r²SCAN+U gives MnUO4 in Imma a largest atomic moment of 4.12 μB, a magnetisation of 0.75 T and a lead of parallel spins over the best other order of 5 meV per magnetic atom. r²SCAN predicts that BaCoO2 in C2/c has a largest atomic moment of 2.19 μB, a magnetisation of 0.00 T and a lead of parallel spins over the best other order of -117 meV per magnetic atom. r²SCAN gives EuB2O3F2 in P21 (remark: the magnetic order is undecided) a largest atomic moment of 6.77 μB, a magnetisation of 1.03 T and a lead of parallel spins over the best other order of 0.0 meV per magnetic atom. r²SCAN+U predicts that RbZnNiF6 in Imma has a largest atomic moment of 0.95 μB, a magnetisation of 0.00 T and a lead of parallel spins over the best other order of -33.5 meV per magnetic atom. PBE gives F6FeNb in Fm-3m a largest atomic moment of 3.36 μB, a magnetisation of 0.26 T, a size of the spin polarisation at Fermi level of 100 % and a lead of parallel spins over the best other order of 76 meV per magnetic atom. r²SCAN+U+rVV10 gives AgCl6FeMn in R3 a largest atomic moment of 4.41 μB, a magnetisation of 0.00 T and a lead of parallel spins over the best other order of -121 meV per magnetic atom. r²SCAN+rVV10 predicts that K2NiO6Ru in Fm-3m has a largest atomic moment of 1.69 μB, a magnetisation of 0.00 T and a lead of parallel spins over the best other order of -96 meV per magnetic atom. r²SCAN+U gives Al3CrFe4O12 in R3 a largest atomic moment of 3.93 μB, a magnetisation of 0.19 T and a lead of parallel spins over the best other order of -144 meV per magnetic atom. r²SCAN+rVV10 predicts that sodium hexachloromolybdate(III) in P-31c has a largest atomic moment of 2.06 μB, a magnetisation of 0.00 T and a lead of parallel spins over the best other order of -1 meV per magnetic atom. r²SCAN+U+rVV10 gives Ba3CrO5 in I4/mcm a largest atomic moment of 1.49 μB, a magnetisation of 0.00 T and a lead of parallel spins over the best other order of -1 meV per magnetic atom. r²SCAN predicts that CaCu2O8Pb2Tl2 in I4/mmm has a largest atomic moment of 0.49 μB, a magnetisation of 0.00 T and a lead of parallel spins over the best other order of -58 meV per magnetic atom. PBE predicts that La3Fe2Ta2O12 in P1 has a largest atomic moment of 3.56 μB, a magnetisation of 0.00 T, a size of the spin polarisation at Fermi level of 0.0 % and a lead of parallel spins over the best other order of -9 meV per magnetic atom.